DFT results

compound	symmetry	case	functional	remark	result
In4P2AsSb	Cm	neutral In vacancy (site 2 of 8), 32-atom cell, from the pure elements	DFT-HSE06	doubtful: it includes the strain energy of another functional's geometry	formation enthalpy 3.76 eV
Y<sub>2</sub>Cr<sub>3</sub>FeCo<sub>2</sub>C<sub>2</sub>	Fmmm	-	DFT-r2SCAN	not the ground state; doubtful	bulk modulus B 133 GPa
MgCdPbHgSe4	I-4	-	DFT-PBEsol	-	Voigt–Reuss–Hill shear modulus 4.87 GPa; Young's modulus (Voigt–Reuss–Hill average) 14.10 GPa; largest normal-mode wavenumber at the simulation cell's Brillouin-zone center 259.0 1/cm; VRH Poisson's ratio 0.448; longitudinal sound speed in the polycrystalline material 2.954 km s⁻¹; polycrystalline transverse sound velocity 0.907 km s⁻¹
TiGeO<sub>4</sub>	I4<sub>1</sub>md	neutral Ti vacancy, 48-atom supercell	r2SCAN+D3(BJ)	doubtful: the moment doesn't fit the electron count, so bands are partly filled on this k-mesh	total magnetic moment per cell 2.942 Bohr magnetons; largest local spin magnetic moment μ<sub>spin</sub> 0.768 Bohr magnetons
IrO<sub>3</sub>	R-3c	(11-20)-oriented surface, 12.0 Å thick	DFT-HSE06	doubtful: it includes the strain energy of another functional's geometry	surface energy σ 0.59 J/m2
BaLa2S4	I-42d	Cl substituting for S, 1 in 16	vdW-DF2	doubtful: it includes the strain energy of another functional's geometry	substitutional energy 0.52 eV
HfCrAlC	P-6m2	neutral Al interstitial, 32-atom supercell	r2SCAN+rVV10	doubtful	total magnetic moment per cell 15.42 Bohr magnetons
Zn<sub>5</sub>SeTe<sub>4</sub>	Cm	(010)-oriented surface, 6.4 Å thick	DFT-r2SCAN	-	electron affinity χ 3.55 eV